DFT results

1. OH-terminated m-ZrO2(-111) (4.5 bridging OH nm⁻²), Cl atom (bonded to Hf, and to Zr of the surface; accepting an H bond from O; one of 2 alike) of intact adsorbed HfCp2Cl2, adsorbate coverage of 0.75 per nm²: r2SCAN ΔSCF on r2SCAN+rVV10 geometries (remark: not checked against measurements; partly dissociated, with a bond stretched by over 18%; at best metastable, as a reacted form is lower; a bond of the surface opens) core-level Cl 2p3/2 binding-energy shift (relative to Cl bonded to Hf in gaseous HfCp2Cl2) -0.74 eV, initial-state part of the Cl 2p3/2 shift (relative to Cl bonded to Hf in gaseous HfCp2Cl2) 0.47 eV, final-state (screening) part of the Cl 2p3/2 shift (relative to Cl bonded to Hf in gaseous HfCp2Cl2) -1.21 eV
2. NiSi(010) (clean surface, Pnma indexing, b = shortest axis), Cl atom (bonded to Ta, and to Si of the surface) of intact adsorbed TaCl5, adsorbate coverage of 0.89 per nm²: PBEsol ΔSCF on r2SCAN+rVV10 geometries (remark: not checked against measurements; the thin slab distorts; the surface is metastable, as it has a lower form; at best metastable, as a reacted form is lower) ΔE_B(Cl 2p3/2) + Φ(adsorbate-free surface), relative to the average over 5 Cl bonded to Ta in gaseous TaCl5 -1.81 eV